Compound	Space group	System	Theory	Remark	Result
HfTa5Mo6	Immm	(001) surface, 6.8 Å film	HSE06	-	work function 4.8 eV
CsRbMn2Br6	P-6m2	-	r²SCAN	not the ground state	bulk modulus 15 GPa
RhNi4CuAl6	Amm2	neutral H interstitial, 24-atom cell, from the pure elements	r²SCAN	-	formation energy 0.8 eV
Nb5Se4 (1 1 0) surface	I4/m	13.9 Å thin film	PET-OMat-S (machine-learned potential)	-	surface energy 0.5 J/m2
Sr2Cu3Se2O2	I4/mmm	neutral Se interstitial, 36-atom cell	GGA-PBEsol	doubtful: a missing or small moment may come from starting with too little spin, or none	density of states within about 0.4 eV of the Fermi level 0.307 states/eV per atom
Y3Sc5N8	C2/m	P_{N} center (site 1 of 4), sublattice concentration 1/16	HSE06	doubtful: it includes the strain energy of another functional's geometry	substitution energy 2.8 eV
chalcopyrite AgAlSe2	I-42d	-	HSE06	-	formation energy -0.8 eV/atom
CoAu8	I4/mmm	-	r²SCAN	not the ground state; doubtful: the run may have ended in a false, metastable or unconverged electronic or spin state	magnetic moment 0.2 μB/atom